GW (G0W0 from PBEsol) run on hexagonal As1 I2 Sr2 Tl1 (#187) finished: calculated bandgap = 0.9 eV
HSE06@PBE run on tetragonal Al1 O6 Sn2 Ta1 (#123) finished: calculated bandgap = 2.4 eV
PBEsol run on monoclinic Os1 S1 Sb1 (#14) finished: calculated bandgap = 1.1 eV; vs measured: band gap 1.2 eV (thermal gap, from data above 700 K, resistivity vs temperature)
PBE0@PBE run on CdZn3S2Te2 (Amm2), Imm2 order finished: calculated bandgap = 2.1 eV
HSE06@PBE run on hexagonal C1 K2 O3 (#194), under uniaxial strain of -1.5% in the [0001] direction finished: calculated bandgap = 5.1 eV
TPSS run on dhcp Pd (#194) finished: calculated bandgap = 0.0 eV; vs measured: Pd (Fm-3m): band gap 0 eV (a metal, no gap)
rev-vdW-DF2 run on rhombohedral Mo1 Na2 O6 Ti1 (#146), +3% equibiaxial strain in (0001) finished: calculated bandgap = 2.1 eV
HSE06 run on CuPt-ordered InGaAs2 (R3m), +1% biaxial strain in the (0001) plane finished: calculated bandgap = 0.2 eV; vs measured: unstrained Ga0.5In0.5As (alloy, F-43m): band gap 0.81 eV